First-principles data

| Crystal | Case | Functional | Remark | Stable net charge throughout the forbidden gap of the 4H polytype of SiC [e] |
|---|---|---|---|---|
| B on C's site with added H near the interface of SiO2 on the polar faces of 4H-SiC | 1.3 Å into the 4H-SiC from interface 1, the Si face, (0001), of 4H-SiC against SiO2 | TASK | one site in one model; shallow levels aren't counted; its depth differs with its charge | 0.00 |